First-principles data

Calculations on Ga2AlB2P5 [#160] (36% unlike-species pairs, R3m ordering) with DFT-r2SCAN yield a total energy with respect to the R3m configuration with 14% unlike-atom pairs of 4.455 meV atom⁻¹.
Calculations on Mg3Hg4Se7 [#160] (29% unlike-species pairs, R3m ordering) with DFT-r2SCAN yield a total energy with respect to the R3m configuration with 14% unlike-atom pairs of 1.485 meV atom⁻¹.